Simulation summary

RbLuO2 [P63/mmc] by PET-OMAD-S (machine-learned potential) -> bulk modulus B 99 GPa
PtRh [R-3m] by PET-OMAD-S (machine-learned potential) -> bulk modulus B 278 GPa
rhombohedral SrMgZn2 [R-3m] by HSE06 -> bulk modulus B 33 GPa
tetragonal VMnZn [I4mm] by PBEsol -> bulk modulus B 184 GPa
monoclinic LiC2S2 [C2/m] by PBEsol -> bulk modulus B 19 GPa
monoclinic Ag3Cd2BiO6 [C2/m] by MACE-MPA-0 (machine-learned potential) -> bulk modulus B 83 GPa
rhombohedral LiFeTi2O6 [R3] by PBEsol (remark: not the ground state) -> bulk modulus B 156 GPa
orthorhombic MoBiAs [Cmc21] by PET-MAD-S 1.6 (machine-learned potential) -> bulk modulus B 115 GPa
Hg3Zn3S2Te4 [P3m1] by PBEsol -> bulk modulus B 49 GPa
trigonal SnPtS4 [P3m1], 1:1 superlattice by PET-MAD-S 1.6+D3(BJ) (machine-learned potential) -> bulk modulus B 48 GPa
rhombohedral Cd5ZnSSe5 [R3] by Stillinger-Weber (force field) -> bulk modulus B 57 GPa
orthorhombic ordered Mg0.75Hg0.25O [Imm2] by PET-MAD-S 1.6+D3(BJ) (machine-learned potential) -> bulk modulus B 123 GPa
cubic LuNbAl4 [F-43m] by MACE-MPA-0 (machine-learned potential) -> bulk modulus B 133 GPa
hcp Ru [P63/mmc] by r2SCAN -> bulk modulus B 341 GPa; vs lab value: bulk modulus = 320.8 GPa (298 K, isothermal)
rhombohedral LuCoF6 [R-3] by PET-OMat-S (machine-learned potential) -> bulk modulus B 21 GPa
orthorhombic MgZn2Se3 [Pmn21] by PBEsol -> bulk modulus B 58 GPa
monoclinic K2AuCuSe2 [C2/m] by SevenNet-0 (machine-learned potential) -> bulk modulus B 13 GPa
rhombohedral Hf2ZrN2 [R-3m] by PBEsol -> bulk modulus B 215 GPa
In3Ga2As2Sb3 [R3m] by PBEsol -> bulk modulus B 51 GPa
hexagonal Ca3BBiO3 [P63/mmc] by MACE-MPA-0+D3(BJ) (machine-learned potential) -> bulk modulus B 55 GPa
tetragonal LaTeSe2O [P4/nmm] by r2SCAN -> bulk modulus B 64 GPa
rhombohedral V2Mo3 [R-3m] by PET-OMat-S (machine-learned potential) -> bulk modulus B 226 GPa
AlIn3Se4 [Pm-3m] by PBEsol -> bulk modulus B 62 GPa
Ba2HgCu [R3m] by PBEsol -> bulk modulus B 16 GPa